Simulation summary

crystal & space group & method & remark & excess enthalpy over a mechanical mixture of I4/mmm SrMn₂Ge₂ and I4/mmm SrMn₂Si₂ [meV atom⁻¹] & Poisson's ratio from the Hill-averaged bulk and shear moduli & longitudinal wave velocity of the polycrystalline aggregate [km/s] & vt (polycrystal) [km/s] & Debye temperature derived from elastic moduli [K] \\
\hline
orthorhombic SrMn₂SiGe & #63 & GGA-PBEsol & doubtful: it relaxed to a cell whose proportions differ from the given one's by over 8% & -0.044 & 0.205 & 5.244 & 3.193 & 404.4 \\